Within r2SCAN ΔSCF on HSE06 geometries, a Ga atom (bonded to 4 O at 1.89 to 2.01 Å and 1 S at 2.24 Å; bonded to the added S; 0.7 Å into the amorphous InGaZnO4 from the interface) at an O vacancy with added S (charge 0; 2.6 Å into the amorphous InGaZnO4 from the interface) in a stack of amorphous Al2O3 on amorphous InGaZnO4 (remark: atoms' shifts narrowly missed their lab check; one small model of the interface) is found to have a gallium 2p binding energy minus its average over the interior of the amorphous InGaZnO₄ lacking the defect of -0.12 eV.
Within LAK ΔSCF on r2SCAN geometries, a Ga atom (with a share of the trapped electrons; neighbours O at 1.85, 1.87 and 1.94 Å; nearest metal Ga at 2.45 Å; 1.4 Å from the defect) at an O vacancy (charge 0; the missing O was bonded to 3 Ga; nearest metals Ga at 1.4 Å, Ga at 1.9 Å, Ga at 2.3 Å, In at 3.4 Å and Ga at 3.7 Å) in a-In-Ga-O (cation ratio In:Ga = 1:1) (remark: not checked against measurements; a learned potential made the glass) is found to have a core-electron binding energy shift ΔCEBE of Ga 2p from the Ga mean in the defect-free film of -0.83 eV.
A Ga atom (with a share of the trapped electrons; neighbours O at 1.83, 1.91 and 1.97 Å; nearest metal Zn at 2.34 Å; 4.07 Å from the defect) at interstitial H (charge -1; as a hydroxyl; nearest metals Zn at 2.2 Å, Zn at 2.3 Å, Zn at 2.4 Å, Zn at 2.5 Å and Zn at 2.8 Å) in amorphous Ga-Zn oxide (Ga:Zn = 1:1) was studied in HSE06 ΔSCF on r2SCAN geometries (remark: not checked against measurements; a learned potential made the glass; metals trap two of the electrons; includes a lasting rearrangement of the glass; without the cell's charged background, about 0.2 eV higher per unit of positive charge), where its core-electron binding energy shift ΔCEBE of Ga 2p from the Ga mean in the defect-free film equals -0.56 eV.
Within LAK ΔSCF on r2SCAN geometries, a Ga atom (with a share of the trapped electrons; neighbours O at 1.84, 1.85 and 1.86 Å; nearest metal Ga at 2.43 Å; 1.61 Å from the defect) at an O vacancy (charge 0; the missing O was bonded to 2 Ga and 1 Zn; nearest metals Ga at 1.5 Å, Ga at 1.6 Å, Zn at 2.4 Å, Ga at 3.3 Å and Zn at 3.5 Å) in amorphous mixed oxide of indium, gallium and zinc in the atomic proportions 1:3:6 (remark: not checked against measurements; a learned potential made the glass) is found to have a core-electron binding energy shift ΔCEBE of Ga 2p from the Ga mean in the defect-free film of -0.65 eV.
A metal with a share of the trapped electrons at an O vacancy holding one H (charge -1; with two electrons trapped on metals) in amorphous In-Ga-Zn oxide (In:Ga:Zn = 2:1:2) was studied in r2SCAN ΔSCF (remark: not checked against measurements; a learned potential made the glass; without the cell's charged background, about 0.2 eV higher per unit of positive charge; most sites may ionize in a larger cell; some sites aren't minima in HSE06; some sites include a lasting rearrangement of the glass; most sites are probably less stable than at charge +1), where its Ga 2p XPS binding-energy shift from the element's average in the defect-free film (mean over 8 Ga-occupied sites) equals -0.50 eV, its Ga 2p XPS binding-energy shift from the element's average in the defect-free film (lowest of 8 sites occupied by Ga) equals -0.70 eV, its Ga 2p binding energy minus its mean over Ga atoms in the defect-free film, highest of 8 sites where the atom in question is Ga equals -0.32 eV, its In 3d XPS binding-energy shift from the element's average in the defect-free film (mean over 28 In-occupied sites) equals -0.31 eV, its In 3d XPS binding-energy shift from the element's average in the defect-free film (lowest of 28 sites occupied by In) equals -0.82 eV and its In 3d binding energy minus its mean over In atoms in the defect-free film, highest of 28 sites where the atom in question is In equals 0.08 eV.
Within LAK ΔSCF on r2SCAN geometries, a Ga atom (neighbours O at 1.84, 1.85 and 1.86 Å; H at 1.62 Å; nearest metal Zn at 3.02 Å; 1.62 Å from the defect) at an O vacancy holding two H (charge +2; as one H on metal and a hydroxyl; the missing O was bonded to 2 Ga and 1 Zn; nearest metals Ga at 1.7 Å, Zn at 2.0 Å, Ga at 2.9 Å, Zn at 3.0 Å and Ga at 3.3 Å) in a-Ga-Zn-O (cation ratio Ga:Zn = 1:5) (remark: not checked against measurements; a learned potential made the glass; without the cell's charged background, about 0.2 eV higher per unit of positive charge) is found to have a core-electron binding energy shift ΔCEBE of Ga 2p from the Ga mean in the defect-free film of 0.44 eV.
The Ga–C complex (GaZr–CO) in m-ZrO₂ (charge +3, on the O site with 3 Zr at 2.05 to 2.16 Å, atom: Ga with 1 C at 1.92 Å and 4 O at 1.92 to 2.00 Å, part of the defect) was studied in r2SCAN ΔSCF (remark: such values missed their lab check, which had only other elements), where its Ga 2p core-level shift with respect to Ga_Zr in the -1 charge state equals 0.56 eV, its Ga 2p initial-state CLS vs. Ga_Zr (q = -1) equals 0.74 eV and its final-state relaxation contribution to the Ga 2p BE shift (reference: Ga on the Zr sublattice at charge -1) equals -0.18 eV.
Within r2SCAN ΔSCF, a Ga atom (neighbours O at 1.81, 1.85, 1.87 and 1.91 Å; nearest metal In at 3.02 Å) in amorphous mixed oxide of indium, gallium and zinc in the atomic proportions 2:1:1 (non-defective cell, melt-quench realization 8) (remark: not checked against measurements; a learned potential made the glass) is found to have a core-electron binding energy shift ΔCEBE of Ga 2p from the Ga mean in the defect-free film of 0.10 eV.
Within HSE06 ΔSCF on r2SCAN geometries, a Ga atom (neighbours O at 1.81, 1.85, 1.98 and 2.30 Å; H at 1.66 Å; nearest metal In at 3.26 Å; 1.66 Å from the defect) at an O vacancy holding one H (charge -1; as H on metal; the missing O was bonded to 2 In, 1 Ga and 1 Zn; nearest metals Zn at 1.8 Å, Ga at 2.0 Å, In at 2.2 Å, In at 2.6 Å and In at 3.3 Å) in amorphous mixed oxide of indium, gallium and zinc in the atomic proportions 3:2:1 (remark: not checked against measurements; a learned potential made the glass; it may ionize in a larger cell; metals trap two of the electrons, and in HSE06 such forms are almost never as stable as charge +1; includes a lasting rearrangement of the glass; without the cell's charged background, about 0.2 eV higher per unit of positive charge) is found to have a core-electron binding energy shift ΔCEBE of Ga 2p from the Ga mean in the defect-free film of 0.18 eV.
Rh in an interstitial position (Rhᵢ) in GaN (charge +3, atom: Ga with 4 N at 1.81 to 2.07 Å and 1 Rh at 2.32 Å, 2.3 Å from the defect) was studied in PBEsol ΔSCF on r2SCAN geometries (remark: such values missed their lab check, which had only other elements), where its change in gallium 2p binding energy from its perfect-crystal value equals 1.82 eV.
Within HSE06 ΔSCF on r2SCAN geometries, a Ga atom (with a share of the trapped electrons; neighbours O at 1.90, 1.96 and 2.08 Å; nearest metal In at 2.66 Å; 1.69 Å from the defect) at an O vacancy holding one H (charge -1; as H on metal; the missing O was bonded to 1 In and 2 Ga; nearest metals Ga at 1.7 Å, In at 1.9 Å, Ga at 2.1 Å, Ga at 3.1 Å and Ga at 3.6 Å) in a-In-Ga-O (cation ratio In:Ga = 1:5) (remark: not checked against measurements; a learned potential made the glass; metals trap two of the electrons, and in HSE06 such forms are almost never as stable as charge +1; without the cell's charged background, about 0.2 eV higher per unit of positive charge) is found to have a core-electron binding energy shift ΔCEBE of Ga 2p from the Ga mean in the defect-free film of -0.19 eV.
The vacancy–Zn complex (VP–ZnGa) in GaP (charge 0, atom: Ga with 3 P at 2.39 to 2.47 Å and 1 Ga at 3.07 Å, 2.0 Å from the defect) was studied in r2SCAN ΔSCF (remark: such values missed their lab check, which had only other elements; one k-point can split like atoms by about 0.3 eV), where its change in gallium 2p binding energy from its perfect-crystal value equals -0.18 eV, its initial-state contribution to the Ga 2p core-level shift relative to the perfect crystal equals -0.01 eV and its screening contribution to the Ga 2p binding-energy shift with respect to the pristine crystal equals -0.17 eV.
A Ga atom (bonded to 4 O at 1.85 to 1.87 Å; 3.8 Å from the defect's centre; 1.8 Å into the amorphous InGaZn4O7 from the interface) at an O vacancy with added 2 H (charge +4; 2.0 Å into the amorphous InGaZn4O7 from the interface) in a stack of amorphous HfO₂ on an amorphous InGaZn₄O₇ substrate was studied in r2SCAN ΔSCF on HSE06 geometries (remark: atoms' shifts narrowly missed their lab check; one small model of the interface; includes a wider rearrangement of the stack; the passivant doesn't stay bonded at the defect), where its Ga 2p core-level shift relative to the same atom in the defect-free structure equals 1.00 eV.
Within r2SCAN ΔSCF on HSE06 geometries, a Ga atom (bonded to 3 N at 1.91 to 1.93 Å and 1 F at 1.91 Å; bonded to the added F; 1.1 Å into the GaN from the interface at the Ga face (0001) of GaN) at an O vacancy with added 2 F (charge 0; 0.7 Å into the amorphous Al2O3 from the interface at the Ga face (0001) of GaN) in a stack of Al₂O₃/GaN(0001) interface (remark: atoms' shifts narrowly missed their lab check; one small model of the interface; the glass has partly ordered) is found to have an E_B(Ga 2p) − ⟨E_B⟩(Ga 2p inside defect-free GaN) of 0.54 eV.
Within HSE06 ΔSCF, a Ga atom (bonded to 4 O at 1.81 to 1.91 Å; 3.0 Å from the defect's centre; 2.1 Å into the amorphous In3GaZn2O8 from the interface) at an O vacancy (charge +2; 0.6 Å into the amorphous In3GaZn2O8 from the interface) in a stack of amorphous Al₂O₃ on an amorphous In₃GaZn₂O₈ substrate (remark: atoms' shifts narrowly missed their lab check; one small model of the interface; includes a wider rearrangement of the stack; atoms move off their sites) is found to have a gallium 2p binding energy minus its average over the interior of the amorphous In₃GaZn₂O₈ lacking the defect of 0.48 eV.
Within HSE06 ΔSCF on r2SCAN geometries, the nearest metal to an H on metal at an O vacancy holding one H (charge -1; with two electrons trapped on metals) in amorphous mixed oxide of indium, gallium and zinc in the atomic proportions 2:1:3 (remark: not checked against measurements; a learned potential made the glass; without the cell's charged background, about 0.2 eV higher per unit of positive charge; most sites may ionize in a larger cell; some sites aren't minima in HSE06; some sites include a lasting rearrangement of the glass; most sites are probably less stable than at charge +1) is found to have a Ga 2p XPS binding-energy shift from the element's average in the defect-free film (mean over 4 Ga-occupied sites) of -0.06 eV, a Ga 2p XPS binding-energy shift from the element's average in the defect-free film (lowest of 4 sites occupied by Ga) of -0.26 eV, a Ga 2p binding energy minus its mean over Ga atoms in the defect-free film, highest of 4 sites where the atom in question is Ga of 0.14 eV, an In 3d XPS binding-energy shift from the element's average in the defect-free film (mean over 8 In-occupied sites) of -0.17 eV, an In 3d XPS binding-energy shift from the element's average in the defect-free film (lowest of 8 sites occupied by In) of -0.96 eV and an In 3d binding energy minus its mean over In atoms in the defect-free film, highest of 8 sites where the atom in question is In of 0.40 eV.
A Ga atom (with a share of the trapped electrons; neighbours O at 1.91, 1.92 and 1.95 Å; nearest metal Zn at 2.41 Å; 1.73 Å from the defect) at an O vacancy holding one H (charge -1; as H on metal; the missing O was bonded to 2 Ga and 1 Zn; nearest metals Zn at 1.6 Å, Ga at 1.7 Å, Ga at 1.9 Å, Ga at 3.2 Å and Ga at 3.2 Å) in amorphous mixed oxide of indium, gallium and zinc in the atomic proportions 1:4:1 was studied in HSE06 ΔSCF on r2SCAN geometries (remark: not checked against measurements; a learned potential made the glass; metals trap two of the electrons, and in HSE06 such forms are almost never as stable as charge +1; without the cell's charged background, about 0.2 eV higher per unit of positive charge), where its core-electron binding energy shift ΔCEBE of Ga 2p from the Ga mean in the defect-free film equals -0.48 eV.
Within r2SCAN ΔSCF, Ca replacing Ga (CaGa) in GaAs (charge -1, atom: Ga with 4 As at 2.40 to 2.47 Å, 4.1 Å from the defect) (remark: such values missed their lab check, which had only other elements; one k-point can split like atoms by about 0.3 eV) is found to have a change in gallium 2p binding energy from its perfect-crystal value of -0.26 eV, an initial-state contribution to the Ga 2p core-level shift relative to the perfect crystal of -0.26 eV and a screening contribution to the Ga 2p binding-energy shift with respect to the pristine crystal of 0.00 eV.
The Sn–C complex (SnIn–CAs) in CuAu-I ordered In₀.₅Ga₀.₅As (P4̄m2, No. 115) (In and Ga in alternate (001) planes (the real alloy is mostly random), charge 0, atom: Ga with 1 C at 2.07 Å and 3 As at 2.53 to 2.55 Å, 2.1 Å from the defect) was studied in PBEsol ΔSCF on r2SCAN geometries (remark: such values missed their lab check, which had only other elements; one k-point can split like atoms by about 0.3 eV), where its change in gallium 2p binding energy from its perfect-crystal value equals -0.05 eV.
Within HSE06 ΔSCF, a Ga atom (bonded to 4 O at 1.85 to 1.92 Å and 1 H at 1.95 Å; bonded to the added H; 1.0 Å into the amorphous InGa3Zn2O8 from the interface) at an O vacancy with added 2 H (charge +2; 0.1 Å into the amorphous Al2O3 from the interface) in a stack of amorphous Al₂O₃ on an amorphous InGa₃Zn₂O₈ substrate (remark: atoms' shifts narrowly missed their lab check; one small model of the interface; includes a wider rearrangement of the stack) is found to have a Ga 2p core-level shift relative to the same atom in the defect-free structure of 0.18 eV.
Within HSE06 ΔSCF on r2SCAN geometries, a Ga atom (with a share of the trapped electrons; neighbours O at 1.86, 1.87 and 1.92 Å; nearest metal Ga at 2.43 Å; 1.75 Å from the defect) at an O vacancy (charge 0; the missing O was bonded to 2 Ga and 1 Zn; nearest metals Ga at 1.4 Å, Ga at 1.7 Å, Zn at 2.3 Å, Ga at 3.1 Å and Ga at 3.1 Å) in a-Ga-Zn-O (cation ratio Ga:Zn = 2:1) (remark: not checked against measurements; a learned potential made the glass) is found to have a core-electron binding energy shift ΔCEBE of Ga 2p from the Ga mean in the defect-free film of -0.68 eV.
The vacancy–Si complex (VSb–SiSb) in GaSb (charge +2, atom: Ga with 1 Si at 2.39 Å and 2 Sb at 2.64 Å, 2.4 Å from the defect) was studied in HSE06 ΔSCF on r2SCAN geometries (remark: such values missed their lab check, which had only other elements; one k-point can split like atoms by about 0.3 eV), where its change in gallium 2p binding energy from its perfect-crystal value equals 0.60 eV.
Within LAK ΔSCF on r2SCAN geometries, the metal atom (of those within 4 Å) whose 1s level changes most at an O vacancy (charge +2) in amorphous mixed oxide of indium, gallium and zinc in the atomic proportions 1:1:2 (remark: not checked against measurements; a learned potential made the glass; without the cell's charged background, about 0.2 eV higher per unit of positive charge; some sites aren't minima in HSE06; most sites include a lasting rearrangement of the glass) is found to have a Ga 2p XPS binding-energy shift from the element's average in the defect-free film (mean over 6 Ga-occupied sites) of 0.54 eV, a Ga 2p XPS binding-energy shift from the element's average in the defect-free film (lowest of 6 sites occupied by Ga) of 0.26 eV and a Ga 2p binding energy minus its mean over Ga atoms in the defect-free film, highest of 6 sites where the atom in question is Ga of 1.03 eV.
A Ga atom (with a share of the trapped electrons; neighbours O at 1.87, 1.91 and 1.94 Å; nearest metal Ga at 2.39 Å; 4.64 Å from the defect) at interstitial H (charge -1; as a hydroxyl; nearest metals Ga at 2.3 Å, Zn at 2.5 Å, In at 2.6 Å, Ga at 3.1 Å and In at 3.1 Å) in amorphous mixed oxide of indium, gallium and zinc in the atomic proportions 2:3:1 was studied in r2SCAN ΔSCF (remark: not checked against measurements; a learned potential made the glass; metals trap two of the electrons, and in HSE06 such forms are almost never as stable as charge +1; includes a lasting rearrangement of the glass; without the cell's charged background, about 0.2 eV higher per unit of positive charge), where its core-electron binding energy shift ΔCEBE of Ga 2p from the Ga mean in the defect-free film equals -0.24 eV.